First-principles data

- H_i in a-In-Ga-Zn-O (In:Ga:Zn = 10:1:1): HSE06 (relaxed in HSE06) (remark: a learned potential made the glass; not checked against measurements; the RPA puts such levels lower in energy; some of its traps are shallow in r2SCAN, and may ionise in a larger cell) standard deviation over samples of the transition level (+1/-1, between each charge's most stable site) 0.12 eV
- H interstitial in amorphous In-Zn-O (In:Zn = 1:2): HSE06 (relaxed in HSE06) (remark: a learned potential made the glass; not checked against measurements; the RPA puts such levels lower in energy) standard deviation over samples of the transition level (+1/-1, between each charge's most stable site, counting only the hydride at -1) 0.09 eV
- H_i in amorphous Ga$_2$O$_3$: DFT-r2SCAN (remark: a learned potential made the glass; not checked against measurements; the RPA puts such levels lower in energy) standard deviation over samples of the transition level (+1/-1, between each charge's most stable site, counting only the hydride at -1) 0.19 eV, standard deviation over samples of the transition level (+1/-1, between each charge's most stable site) 0.15 eV
- H interstitial in amorphous Ga-Zn-O (Ga:Zn = 2:1): DFT-HSE06 (remark: a learned potential made the glass; not checked against measurements; the RPA puts such levels lower in energy) standard deviation over samples of the transition level (+1/-1, between each charge's most stable site, counting only the hydride at -1) 0.22 eV, standard deviation over samples of the transition level (+1/-1, between each charge's most stable site) 0.17 eV
- interstitial hydrogen in amorphous InGaZnO$_4$ quenched at 3 K/ps: DFT-HSE06 (remark: a learned potential made the glass; not checked against measurements; the RPA puts such levels lower in energy) standard deviation over samples of the transition level (+1/-1, between each charge's most stable site, counting only the hydride at -1) 0.11 eV
- H interstitial in amorphous In-Zn-O (In:Zn = 1:3): HSE06 (relaxed in HSE06) (remark: a learned potential made the glass; not checked against measurements; the RPA puts such levels lower in energy; some of its traps are shallow in r2SCAN, and may ionise in a larger cell) standard deviation over samples of the transition level (+1/-1, between each charge's most stable site) 0.21 eV
- H_i in a-In-Ga-Zn-O (In:Ga:Zn = 2:1:2): DD-PBE0 (remark: a learned potential made the glass; not checked against measurements; some of its traps are shallow in r2SCAN, and may ionise in a larger cell) standard deviation over samples of the transition level (+1/-1, between each charge's most stable site) 0.11 eV
- interstitial H in amorphous In-Ga-Zn oxide (In:Ga:Zn = 1:4:1): DD-PBE0 (remark: a learned potential made the glass; not checked against measurements) standard deviation over samples of the transition level (+1/-1, between each charge's most stable site, counting only the hydride at -1) 0.20 eV
- interstitial H in amorphous In2O3: DFT-r2SCAN (remark: a learned potential made the glass; not checked against measurements; the RPA puts such levels lower in energy; some of its traps are shallow in r2SCAN, and may ionise in a larger cell) standard deviation over samples of the transition level (+1/-1, between each charge's most stable site) 0.18 eV